Calculated properties

* chromium sulfide bromide (CrSBr), 2D sheet, +2.4% in-plane uniaxial strain perpendicular to the shortest lattice vector, other dimensions fixed: PBEsol+U magnetization M 1.0 Bohr magnetons per atom
* MnFe$_2$Pd$_4$Pt$_5$ in #25, +1% [010] uniaxial strain: DFT (PBEsol) magnetization M 1.1 Bohr magnetons per atom
* NaZnVF$_6$ in #102: r2SCAN meta-GGA magnetization M 0.2 Bohr magnetons per atom
* gamma′-TiCo$_3$, at p = 8 GPa: DFT (PBEsol) (remark: doubtful) magnetization M 0.1 Bohr magnetons per atom
* CoFe in #166: DFT (PBEsol) magnetization M 2.1 Bohr magnetons per atom; vs experimental value: CoFe (ordered CsCl type, Pm-3m): saturation moment per atom = 2.5 μB (298 K, atomically ordered, approximate value)
* Na$_2$CoMo$_2$O$_8$ in #2: r2SCAN meta-GGA magnetization M 0.0 Bohr magnetons per atom
* Fe2CoNi in Pmmm, +2% biaxial strain in the (001) plane: DFT (PBEsol) magnetization M 1.5 Bohr magnetons per atom
* NbWCo4 in F-43m, +3% uniaxial strain along [001]: DFT (PBEsol) (remark: doubtful) magnetization M 0.2 Bohr magnetons per atom
* bunsenite (nickel oxide), (001) biaxial strain, ε = +2.4%: SCAN (remark: not the ground state; doubtful) magnetization M 1.0 Bohr magnetons per atom
* K2NiF4-type potassium tetrafluoromanganate(II), -1.5% [110] uniaxial strain: DFT (PBEsol) magnetization M 0.0 Bohr magnetons per atom
* K$_2$MgCrF$_6$ in #139: DFT (PBE) magnetization M 0.4 Bohr magnetons per atom
* Ti$_4$CrN$_5$ in #166, at p = 12 GPa: WC magnetization M 0.2 Bohr magnetons per atom
* iron orthotitanate (Fe$_2$TiO$_4$) in #227: DFT-LDA magnetization M 1.1 Bohr magnetons per atom; vs experimental value: saturation moment per atom = 0.029 μB (ulvöspinel, in a saturating field, approximate; weak net moment of a nominal antiferromagnet)
* NiAs-type iron(II) sulfide, keeping the FeSe lattice: DFT (PBEsol) magnetization M 1.5 Bohr magnetons per atom
* CoTa2O6 in P42/mnm, -0.75% uniaxial strain along [100]: DFT (PBEsol) magnetization M 0.3 Bohr magnetons per atom
* RuCoCuAl$_3$ in #38, +1.2% [100] uniaxial strain: DFT (PBE) magnetization M 0.1 Bohr magnetons per atom
* CrVCN in #123, keeping the CrTiCN lattice: DFT (PBEsol) magnetization M 0.3 Bohr magnetons per atom
* Pd$_2$MnO$_4$ in #141: PBE+U magnetization M 0.5 Bohr magnetons per atom
* manganese disilicide (MnSi$_2$) in #139: r2SCAN meta-GGA magnetization M 0.3 Bohr magnetons per atom
* KGdO$_2$ in #166: WC+U magnetization M 1.8 Bohr magnetons per atom
* fcc cobalt: WC magnetization M 1.7 Bohr magnetons per atom; vs experimental value: saturation moment per atom = 1.7 μB (fcc, approximate value)
* tricobalt nitride (Co$_3$N) in #182: DFT (PBEsol) magnetization M 0.6 Bohr magnetons per atom
* Fe3Co2Mn in P-3m1, on the lattice of Fe3Co2Pt: DFT (PBE) magnetization M 2.4 Bohr magnetons per atom
* MoTa$_2$VO$_8$ in #8: DFT (PBE) magnetization M 0.3 Bohr magnetons per atom